Relaxed structures from a DFT study of these cases:
- an As vacancy with added O near the interface of Al2O3 on Ga-terminated GaAs(001)
- an As vacancy near the interface of Al2O3 on Ga-terminated GaAs(001)

They can include metastable forms and reference structures, such as a clean host or a free molecule. Learned potentials proposed many of the starting structures, and made any amorphous part.

A periodic cell (Al56As47Ga56H2O96, net moment 1 μB), relaxed in HSE06:
257
Lattice="11.3358 0 0 0 11.3358 0 -0.0466 0.1965 31.2178" pbc="T T T"
O 1.738 4.088 0.235
Ga 8.661 8.693 0.153
Ga 2.57 8.821 0.227
Ga 8.159 2.738 0.257
Ga 5.794 5.496 0.324
Ga 0.126 11.252 0.316
Ga 5.258 0.468 0.476
Ga 2.857 2.9 0.969
As 9.803 4.293 1.388
As 1.247 7.155 1.473
As 7.054 7.268 1.487
As 4.09 10.058 1.706
As 9.88 10.057 1.742
As 1.324 1.339 1.918
As 6.947 1.462 1.874
As 4.357 4.443 1.956
Ga 8.445 5.742 2.917
Ga 11.204 2.97 2.994
Ga 2.675 5.844 3.035
Ga 5.593 8.605 3.003
Ga 11.278 8.532 3.054
Ga 8.428 0.045 3.198
Ga 5.683 2.966 3.334
Ga 2.768 11.348 3.299
As 9.823 1.568 4.509
As 1.305 4.356 4.455
As 9.826 7.128 4.451
As 4.139 7.232 4.464
As 6.969 9.965 4.536
As 4.179 1.513 4.618
As 7.115 4.44 4.571
As 1.299 9.927 4.586
Ga 11.232 0.103 5.914
Ga 2.707 2.95 5.942
Ga 5.565 5.807 5.894
Ga 11.241 5.752 5.914
Ga 8.416 8.543 5.909
Ga 5.59 0.079 5.995
Ga 8.45 2.96 5.98
Ga 2.756 8.579 5.982
As 4.158 4.375 7.322
As 9.818 10.005 7.319
As 1.3 1.51 7.36
As 7.012 1.531 7.367
As 9.85 4.362 7.395
As 1.316 7.165 7.365
As 6.975 7.183 7.361
As 4.142 10.017 7.401
Ga 2.701 0.094 8.807
Ga 8.433 0.098 8.757
Ga 5.556 2.944 8.755
Ga 11.23 2.914 8.801
Ga 2.749 5.767 8.768
Ga 8.394 5.77 8.784
Ga 5.574 8.606 8.791
Ga 11.233 8.609 8.771
As 4.149 1.517 10.178
As 9.813 1.491 10.229
As 1.331 4.344 10.16
As 6.975 4.346 10.198
As 4.135 7.209 10.204
As 9.804 7.204 10.195
As 7.015 10.033 10.168
As 1.258 10.031 10.255
Ga 5.622 0.124 11.568
Ga 2.705 2.916 11.578
Ga 8.364 2.898 11.627
Ga 5.554 5.78 11.594
Ga 11.262 5.777 11.557
Ga 2.692 8.6 11.648
Ga 8.42 8.658 11.623
Ga 11.168 0.093 11.742
As 9.866 4.324 12.936
As 4.088 4.372 12.951
As 6.999 7.224 13.012
As 4.175 10.091 12.987
As 1.338 1.53 13.065
As 6.929 1.521 13.08
As 1.272 7.158 13.058
As 9.705 10.024 13.201
Ga 8.497 5.771 14.304
Ga 5.263 8.373 14.286
Ga 5.426 2.975 14.396
Ga 2.705 5.703 14.449
Ga 2.844 0.184 14.481
Ga 11.24 2.973 14.451
Ga 11.24 8.602 14.525
Ga 8.171 11.408 14.669
As 6.986 4.421 15.575
As 9.855 1.475 15.828
As 1.559 9.95 15.787
As 9.832 7.067 15.876
As 3.99 7.162 15.921
O 6.949 10.762 15.879
As 4.109 1.655 16.005
As 1.326 4.299 15.971
Ga 8.259 2.921 16.917
Ga 0.207 0.163 17.016
Ga 5.956 0.417 17.058
Ga 5.66 5.8 17.056
Ga 0.164 5.975 17.362
Ga 8.247 8.092 17.517
Ga 2.377 2.709 17.616
Ga 2.654 8.607 17.709
O 7.031 1.797 17.886
O 0.958 7.66 17.932
H 4.997 4.735 18.019
O 6.686 7.098 17.98
O 1.296 1.212 18.203
O 8.745 3.7 18.487
O 11.221 10.352 18.473
O 4.994 11.12 18.542
O 4.333 8.319 18.625
O 11.298 5.043 18.944
Al 11.167 8.646 18.885
O 2.834 3.878 18.998
O 9.579 7.813 18.98
O 2.418 9.995 19.185
Al 7.592 2.427 19.505
Al 5.845 7.558 19.548
Al 1.167 11.26 19.567
Al 10.069 3.863 19.712
Al 4.129 9.697 19.746
Al 5.3 0.747 19.947
O 6.431 3.762 20.086
Al 4.414 4.03 20.057
Al 1.416 4.721 20.149
O 4.941 6.009 20.221
O 6.988 0.725 20.296
O 9.171 2.3 20.331
O 1.911 6.567 20.309
O 0.376 3.142 20.387
O 7.362 6.877 20.439
O 6.113 9.256 20.428
O 4.406 2.177 20.558
Al 8.914 7.627 20.636
O 0.101 8.619 20.653
Al 7.269 5.164 20.83
O 10.943 11.275 20.797
O 9.084 4.905 20.895
O 1.911 0.857 21.012
Al 3.5 6.664 21.044
O 3.895 8.409 21.14
O 8.786 9.335 21.104
O 4.369 11 21.058
Al 7.373 10.472 21.189
O 3.118 4.609 21.279
Al 9.77 1.11 21.367
Al 0.618 7.055 21.444
Al 10.446 9.786 21.606
Al 3.501 1.111 21.709
Al 0.939 2.168 21.698
O 0.345 5.275 21.68
O 9.943 7.126 22.081
O 8.598 0.214 22.229
Al 5.081 9.209 22.235
Al 10.035 5.243 22.421
O 6.779 5.172 22.542
O 10.794 1.817 22.645
O 6.505 10.288 22.827
O 2.15 2.761 22.854
O 3.572 6.543 22.911
Al 2.981 4.457 23.039
O 6.076 7.834 23.049
O 1.086 7.657 23.053
O 6.698 2.091 23.266
O 9.049 3.837 23.338
Al 5.407 6.15 23.333
O 10.773 9.672 23.346
O 4.022 0.825 23.382
Al 7.259 3.77 23.526
O 4.636 4.365 23.622
O 3.756 9.39 23.568
Al 7.684 0.326 23.753
Al 10.69 7.606 23.844
Al 2.683 7.906 23.805
Al 9.866 2.436 24.017
O 10.657 5.81 24.052
Al 7.165 8.839 24.098
O 1.523 0.669 24.277
Al 5.345 1.59 24.255
Al 3.104 10.886 24.408
Al 0.411 10.652 24.481
Al 1.551 2.567 24.617
O 2.041 4.443 24.58
O 8.264 10.173 24.576
O 8.798 7.797 24.696
O 8.776 1.376 24.846
O 11.173 3.067 24.983
O 1.802 9.668 24.995
O 5.311 6.264 25.085
O 6.437 0.478 25.2
O 6.823 4.189 25.168
Al 5.012 4.434 25.405
Al 10.89 4.786 25.418
O 4.673 2.624 25.488
O 2.358 7.175 25.488
Al 9.511 9.37 25.502
O 11.049 8.166 25.581
O 6.128 8.938 25.623
O 10.638 10.765 25.833
O 4.009 11.386 25.889
Al 2.261 5.453 26.031
Al 1.362 8.46 26.225
O 9.406 5.116 26.343
Al 5.864 7.317 26.342
Al 7.8 1.138 26.415
O 2.034 2.282 26.376
Al 5.659 10.511 26.357
Al 8.972 7.089 26.506
Al 3.707 1.706 26.581
Al 7.613 4.558 26.72
O 3.772 4.848 26.651
O 0.641 5.22 26.754
O 7.351 6.492 26.819
O 7.93 2.766 27.042
O 8.898 8.903 27.097
O 4.624 7.23 27.589
Al 10.543 11.073 27.561
O 6.684 11.482 27.605
O 9.077 0.668 27.803
Al 0.866 2.29 27.771
O 6.058 4.519 27.801
O 2.093 9.018 27.752
O 4.825 9.836 27.829
O 0.699 0.549 28.03
O 10.678 3.15 27.997
O 9.949 6.905 28
Al 10.405 5.164 28.097
O 4.353 1.662 28.196
Al 4.515 5.531 28.259
Al 9.018 2.645 28.429
Al 3.749 8.535 28.385
O 11.015 9.692 28.524
O 8.628 4.502 28.746
Al 9.667 8.537 28.764
Al 4.84 11.308 28.756
Al 1.43 10.35 28.918
O 1.869 2.834 29.11
O 3.035 5.381 29.105
Al 7.698 11.447 29.208
Al 6.954 4.854 29.287
O 3.031 11.286 29.281
Al 3.142 1.711 29.515
O 0.099 5.338 29.583
O 5.686 6.023 29.732
O 8.421 9.835 29.711
Al 1.717 4.573 29.779
O 8.292 1.84 29.878
O 3.51 8.484 30.061
O 6.01 11.446 30.075
H 10.763 0.96 30.402
O 9.781 7.718 30.47
O 1.182 10.154 30.704
O 6.909 4.225 30.923
O 3.931 1.965 31.044
Ga 10.856 6.251 31.134

A periodic cell (Al56As47Ga56H2O96, charge -1), relaxed in HSE06:
257
Lattice="11.3358 0 0 0 11.3358 0 -0.0466 0.1965 31.2178" pbc="T T T"
Ga 8.668 8.7 0.148
O 1.731 4.089 0.227
Ga 2.572 8.832 0.222
Ga 8.161 2.748 0.252
Ga 5.8 5.515 0.314
Ga 0.132 11.267 0.312
Ga 5.259 0.48 0.47
Ga 2.86 2.912 0.963
As 9.804 4.308 1.386
As 1.247 7.17 1.469
As 7.057 7.287 1.486
As 4.09 10.076 1.703
As 9.881 10.075 1.735
As 1.327 1.356 1.919
As 6.945 1.48 1.871
As 4.356 4.465 1.944
Ga 8.45 5.766 2.921
Ga 11.21 2.993 2.998
Ga 2.682 5.869 3.038
Ga 5.6 8.634 3.008
Ga 11.283 8.555 3.053
Ga 8.432 0.067 3.196
Ga 2.774 0.036 3.303
Ga 5.685 2.995 3.331
As 9.823 1.595 4.508
As 1.309 4.387 4.458
As 9.831 7.157 4.454
As 4.143 7.264 4.464
As 6.973 9.999 4.544
As 4.183 1.545 4.619
As 7.116 4.469 4.57
As 1.3 9.954 4.586
Ga 11.234 0.135 5.919
Ga 5.574 5.847 5.9
Ga 11.25 5.789 5.926
Ga 8.425 8.577 5.92
Ga 5.597 0.125 6.011
Ga 2.717 2.988 5.951
Ga 8.454 2.992 5.986
Ga 2.763 8.616 5.99
As 4.164 4.424 7.327
As 9.823 10.044 7.33
As 1.302 1.548 7.356
As 7.011 1.586 7.387
As 9.852 4.397 7.397
As 1.326 7.206 7.375
As 6.982 7.222 7.366
As 4.147 10.059 7.405
Ga 2.704 0.142 8.815
Ga 8.43 0.138 8.771
Ga 5.57 3.026 8.789
Ga 11.238 2.955 8.807
Ga 2.767 5.818 8.791
Ga 8.399 5.806 8.799
Ga 5.583 8.652 8.805
Ga 11.247 8.654 8.791
As 9.812 1.54 10.228
As 4.141 1.591 10.169
As 1.335 4.393 10.161
As 9.815 7.237 10.195
As 4.158 7.258 10.225
As 7.014 10.079 10.182
As 6.971 4.439 10.254
As 1.284 10.071 10.268
Ga 5.585 0.183 11.56
Ga 2.713 2.99 11.598
Ga 8.381 2.964 11.64
Ga 11.27 5.814 11.579
Ga 8.406 8.659 11.628
Ga 11.177 0.141 11.733
Ga 5.585 5.916 11.71
Ga 2.734 8.649 11.686
As 4.101 4.442 12.981
As 9.852 4.392 12.965
As 4.196 10.154 13.002
As 1.32 1.595 13.052
As 6.915 1.573 13.057
As 1.289 7.209 13.052
As 6.99 7.394 13.153
As 9.74 10.014 13.155
Ga 2.808 0.222 14.44
Ga 5.444 3.035 14.418
Ga 8.535 5.894 14.361
Ga 11.216 3.006 14.461
Ga 2.759 5.834 14.478
Ga 8.125 11.334 14.527
Ga 11.227 8.578 14.561
Ga 5.613 8.978 14.631
O 6.634 10.518 15.53
As 6.994 4.486 15.582
As 9.787 1.416 15.784
As 1.552 9.974 15.762
As 4.114 7.352 15.866
As 4.101 1.666 15.977
As 1.334 4.349 15.967
As 9.778 7.193 15.972
Ga 8.211 2.888 16.861
Ga 0.174 0.14 17.003
Ga 5.884 0.311 16.997
Ga 5.663 5.894 17.062
Ga 0.098 6.004 17.361
Ga 2.347 2.712 17.594
Ga 8.098 8.562 17.608
Ga 2.688 8.544 17.658
O 7.02 1.68 17.81
O 0.996 7.646 17.933
H 4.925 4.812 17.967
O 6.688 7.131 17.999
O 1.267 1.21 18.182
O 8.725 3.601 18.457
O 11.218 10.34 18.472
O 4.973 11.049 18.505
O 4.306 8.251 18.698
O 11.281 4.996 18.921
Al 11.203 8.626 18.896
O 2.82 3.848 18.997
O 9.668 7.764 19.015
O 2.4 9.978 19.17
Al 7.582 2.358 19.456
Al 5.867 7.526 19.549
Al 1.156 11.245 19.545
Al 10.047 3.82 19.688
Al 4.056 9.629 19.783
Al 5.285 0.684 19.904
O 6.421 3.719 20.038
Al 4.408 3.992 20.041
Al 1.394 4.691 20.126
O 6.971 0.673 20.266
O 9.142 2.264 20.33
O 4.963 5.978 20.258
O 1.906 6.526 20.301
O 0.351 3.111 20.383
O 4.406 2.13 20.523
O 7.372 6.848 20.457
O 6.085 9.206 20.488
Al 8.931 7.595 20.598
O 0.169 8.633 20.675
Al 7.252 5.13 20.801
O 10.935 11.261 20.801
O 9.075 4.863 20.88
O 1.904 0.841 21.002
Al 3.495 6.629 21.03
O 4.352 10.964 21.039
O 8.79 9.302 21.112
O 3.83 8.385 21.195
Al 7.37 10.43 21.182
O 3.123 4.57 21.269
Al 9.756 1.083 21.365
Al 0.618 7.036 21.434
Al 10.456 9.757 21.594
Al 3.501 1.078 21.681
Al 0.925 2.142 21.692
O 0.349 5.247 21.676
O 9.966 7.105 22.063
O 8.576 0.194 22.224
Al 5.084 9.168 22.231
Al 10.034 5.22 22.396
O 6.766 5.128 22.522
O 10.782 1.788 22.648
O 6.5 10.26 22.837
O 2.123 2.752 22.852
O 3.563 6.493 22.911
Al 2.97 4.443 23.026
O 1.089 7.627 23.056
O 6.07 7.801 23.058
O 6.691 2.066 23.259
O 9.045 3.817 23.336
Al 5.404 6.113 23.315
O 10.764 9.65 23.348
O 4.011 0.807 23.365
Al 7.256 3.743 23.513
O 4.625 4.327 23.617
O 3.765 9.366 23.588
Al 7.67 0.305 23.746
Al 10.695 7.584 23.828
Al 2.693 7.875 23.783
Al 9.858 2.418 24.012
O 10.645 5.79 24.042
Al 7.16 8.825 24.087
Al 5.332 1.575 24.24
O 1.517 0.658 24.273
Al 3.098 10.866 24.4
Al 0.404 10.643 24.47
Al 1.541 2.554 24.606
O 2.033 4.429 24.578
O 8.255 10.161 24.582
O 8.793 7.782 24.69
O 8.764 1.362 24.843
O 11.163 3.048 24.986
O 1.791 9.665 24.994
O 5.304 6.235 25.074
O 6.424 0.465 25.197
O 6.816 4.166 25.158
Al 5.002 4.411 25.392
Al 10.886 4.771 25.407
O 4.668 2.602 25.484
O 2.362 7.163 25.482
Al 9.512 9.354 25.485
O 11.045 8.143 25.576
O 6.123 8.921 25.619
O 10.633 10.753 25.826
O 3.999 11.37 25.885
Al 2.258 5.441 26.021
Al 1.362 8.447 26.209
O 9.402 5.102 26.34
Al 5.855 7.298 26.322
Al 5.652 10.496 26.345
Al 7.79 1.129 26.406
O 2.028 2.269 26.37
Al 8.97 7.079 26.493
Al 3.698 1.688 26.572
O 3.768 4.832 26.649
Al 7.607 4.546 26.704
O 0.637 5.209 26.748
O 7.347 6.479 26.805
O 7.926 2.757 27.04
O 8.9 8.894 27.088
O 4.619 7.219 27.577
Al 10.535 11.06 27.551
O 6.674 11.475 27.602
O 2.088 9.008 27.743
O 9.071 0.659 27.801
Al 0.861 2.28 27.762
O 6.06 4.51 27.801
O 4.823 9.828 27.826
O 0.691 0.539 28.024
O 10.676 3.141 27.995
O 9.939 6.894 27.995
Al 10.403 5.155 28.088
O 4.351 1.659 28.186
Al 4.519 5.521 28.249
Al 9.016 2.639 28.425
Al 3.745 8.527 28.375
O 11.013 9.685 28.521
O 8.633 4.494 28.749
Al 4.845 11.306 28.744
Al 9.665 8.529 28.753
Al 1.427 10.345 28.907
O 1.865 2.827 29.102
O 3.05 5.365 29.113
Al 7.697 11.445 29.2
Al 6.961 4.859 29.28
O 3.031 11.284 29.27
Al 3.143 1.708 29.505
O 0.103 5.339 29.572
O 5.699 6.036 29.72
O 8.418 9.834 29.704
Al 1.718 4.567 29.77
O 8.291 1.839 29.876
O 3.503 8.483 30.053
O 6.009 11.449 30.07
H 10.773 0.979 30.4
O 9.783 7.72 30.463
O 1.182 10.164 30.698
O 6.91 4.236 30.918
O 3.93 1.973 31.034
Ga 10.861 6.254 31.126

A periodic cell (Al56As47Ga56H2O96, charge -1), relaxed in HSE06:
257
Lattice="11.3358 0 0 0 11.3358 0 -0.0466 0.1965 31.2178" pbc="T T T"
Ga 8.662 8.696 0.148
O 1.728 4.082 0.231
Ga 2.572 8.824 0.22
Ga 8.158 2.743 0.252
Ga 5.795 5.503 0.318
Ga 0.129 11.255 0.312
Ga 5.257 0.47 0.469
Ga 2.855 2.901 0.964
As 9.803 4.296 1.382
As 1.248 7.158 1.467
As 7.056 7.272 1.484
As 4.091 10.06 1.7
As 9.881 10.06 1.737
As 1.325 1.34 1.917
As 6.946 1.465 1.868
As 4.356 4.447 1.947
Ga 8.447 5.745 2.916
Ga 11.204 2.973 2.993
Ga 2.676 5.848 3.033
Ga 5.594 8.609 3.002
Ga 11.28 8.535 3.051
Ga 8.429 0.049 3.194
Ga 5.682 2.97 3.329
Ga 2.77 11.35 3.298
As 9.829 7.131 4.447
As 9.823 1.571 4.506
As 1.306 4.36 4.451
As 4.14 7.235 4.461
As 6.971 9.969 4.532
As 4.181 1.517 4.614
As 7.115 4.442 4.566
As 1.3 9.929 4.583
Ga 11.232 0.105 5.915
Ga 2.709 2.954 5.942
Ga 5.567 5.81 5.895
Ga 11.244 5.756 5.917
Ga 8.419 8.548 5.909
Ga 5.592 0.084 5.997
Ga 8.451 2.963 5.982
Ga 2.757 8.582 5.985
As 4.159 4.378 7.32
As 9.82 10.009 7.319
As 1.302 1.513 7.354
As 7.013 1.535 7.367
As 9.851 4.365 7.393
As 1.318 7.167 7.366
As 6.978 7.189 7.354
As 4.143 10.02 7.398
Ga 2.701 0.097 8.81
Ga 8.436 0.103 8.764
Ga 5.557 2.948 8.762
Ga 11.233 2.917 8.804
Ga 2.754 5.77 8.776
Ga 8.395 5.777 8.786
Ga 5.577 8.608 8.794
Ga 11.233 8.611 8.778
As 4.148 1.519 10.177
As 9.816 1.498 10.229
As 1.333 4.346 10.159
As 6.974 4.359 10.194
As 4.144 7.212 10.204
As 9.804 7.206 10.198
As 7.016 10.034 10.167
As 1.26 10.034 10.252
Ga 5.621 0.124 11.574
Ga 2.706 2.919 11.587
Ga 8.371 2.92 11.628
Ga 5.561 5.787 11.615
Ga 11.263 5.775 11.57
Ga 8.415 8.658 11.635
Ga 11.166 0.092 11.75
Ga 2.697 8.603 11.651
As 9.86 4.338 12.95
As 4.086 4.375 12.957
As 1.28 7.162 13.048
As 7.014 7.217 13.03
As 4.176 10.091 12.991
As 1.336 1.531 13.064
As 6.931 1.54 13.059
As 9.718 10.014 13.2
Ga 5.269 8.37 14.298
Ga 5.437 2.986 14.405
Ga 8.562 5.823 14.375
Ga 2.841 0.186 14.49
Ga 11.237 2.976 14.457
Ga 2.687 5.699 14.461
Ga 11.22 8.545 14.553
Ga 8.171 11.418 14.636
As 6.996 4.436 15.571
As 9.849 1.464 15.823
As 1.554 9.942 15.773
O 6.876 10.792 15.778
As 3.993 7.143 15.922
As 4.101 1.669 16.005
As 1.277 4.329 15.983
As 9.747 7.198 15.969
Ga 8.248 2.915 16.906
Ga 0.2 0.143 17.017
Ga 5.95 0.407 17.046
Ga 5.672 5.79 17.09
Ga 0.07 6.035 17.376
Ga 2.343 2.727 17.599
Ga 8.033 8.585 17.616
Ga 2.658 8.604 17.695
O 7.025 1.785 17.882
O 0.99 7.667 17.94
H 4.976 4.687 18.013
O 6.642 7.085 17.983
O 1.279 1.218 18.195
O 8.745 3.672 18.485
O 11.228 10.348 18.484
O 4.996 11.108 18.532
O 4.306 8.31 18.647
O 11.297 5.021 18.93
Al 11.2 8.636 18.918
O 2.812 3.875 18.996
O 9.71 7.723 19.043
O 2.42 10.016 19.177
Al 7.59 2.426 19.5
Al 5.85 7.54 19.53
Al 1.161 11.262 19.563
Al 10.064 3.865 19.709
Al 4.107 9.689 19.755
Al 5.303 0.738 19.932
Al 4.408 4.035 20.032
O 6.434 3.763 20.084
Al 1.405 4.72 20.133
O 4.936 6.009 20.23
O 6.988 0.714 20.298
O 1.902 6.561 20.306
O 9.152 2.314 20.358
O 0.36 3.14 20.395
O 4.409 2.174 20.54
O 7.36 6.882 20.454
O 6.084 9.241 20.463
Al 8.933 7.609 20.601
O 0.183 8.675 20.693
Al 7.267 5.17 20.822
O 10.936 11.292 20.803
O 9.085 4.912 20.898
O 1.909 0.861 21.014
Al 3.49 6.666 21.032
O 8.793 9.323 21.099
O 4.368 11.001 21.055
O 3.852 8.416 21.164
Al 7.377 10.454 21.176
O 3.117 4.603 21.27
Al 9.761 1.114 21.373
Al 0.615 7.069 21.441
Al 10.452 9.789 21.601
Al 3.504 1.112 21.691
Al 0.931 2.165 21.698
O 0.353 5.277 21.686
O 9.97 7.138 22.077
O 8.596 0.206 22.232
Al 5.082 9.204 22.219
Al 10.043 5.252 22.413
O 6.774 5.169 22.539
O 10.79 1.813 22.657
O 6.509 10.283 22.832
O 2.133 2.771 22.856
O 3.568 6.531 22.909
Al 2.97 4.465 23.026
O 1.092 7.652 23.065
O 6.066 7.832 23.054
O 6.698 2.092 23.261
O 9.05 3.843 23.345
Al 5.403 6.146 23.321
O 4.015 0.834 23.375
O 10.762 9.673 23.356
Al 7.261 3.772 23.518
O 4.625 4.357 23.617
O 3.762 9.393 23.578
Al 7.677 0.324 23.746
Al 10.698 7.611 23.833
Al 2.693 7.904 23.79
Al 9.861 2.44 24.019
O 10.651 5.816 24.054
Al 7.158 8.848 24.087
Al 5.339 1.601 24.242
O 1.52 0.677 24.277
Al 3.1 10.89 24.4
Al 0.406 10.662 24.476
Al 1.545 2.573 24.609
O 2.035 4.45 24.578
O 8.252 10.181 24.591
O 8.793 7.802 24.695
O 8.768 1.38 24.846
O 11.168 3.067 24.992
O 1.796 9.682 24.997
O 5.305 6.259 25.079
O 6.426 0.486 25.196
O 6.816 4.186 25.162
Al 5.003 4.434 25.393
Al 10.89 4.789 25.413
O 4.67 2.625 25.486
O 2.365 7.183 25.487
Al 9.511 9.374 25.489
O 11.046 8.165 25.582
O 6.123 8.939 25.62
O 10.635 10.77 25.831
O 4.001 11.387 25.888
Al 2.26 5.46 26.023
Al 1.363 8.465 26.213
O 9.405 5.114 26.345
Al 5.86 7.316 26.329
Al 5.652 10.513 26.343
Al 7.792 1.143 26.406
O 2.032 2.286 26.373
Al 8.972 7.095 26.494
Al 3.703 1.706 26.573
Al 7.609 4.561 26.708
O 3.769 4.851 26.651
O 0.64 5.225 26.753
O 7.351 6.494 26.81
O 7.927 2.77 27.043
O 8.902 8.909 27.093
O 4.625 7.231 27.584
Al 10.537 11.072 27.556
O 6.674 11.487 27.601
O 2.09 9.019 27.747
O 9.07 0.668 27.803
Al 0.863 2.291 27.763
O 6.062 4.522 27.803
O 4.824 9.839 27.823
O 0.693 0.55 28.027
O 10.678 3.151 27.997
O 9.943 6.907 27.996
Al 10.406 5.167 28.09
O 4.351 1.669 28.189
Al 4.52 5.532 28.254
Al 9.017 2.649 28.427
Al 3.748 8.539 28.376
O 11.013 9.697 28.526
Al 4.847 11.316 28.741
O 8.635 4.503 28.755
Al 9.666 8.539 28.755
Al 1.429 10.353 28.909
O 1.866 2.833 29.106
O 3.055 5.367 29.123
Al 7.698 11.45 29.199
Al 6.962 4.862 29.284
O 3.033 11.288 29.27
Al 3.142 1.712 29.506
O 0.106 5.345 29.575
O 5.699 6.038 29.727
O 8.418 9.837 29.707
Al 1.72 4.571 29.776
O 8.292 1.842 29.876
O 3.509 8.482 30.053
O 6.009 11.451 30.068
H 10.764 0.966 30.401
O 9.781 7.721 30.465
O 1.185 10.159 30.698
O 6.905 4.228 30.918
O 3.928 1.966 31.038
Ga 10.858 6.254 31.127
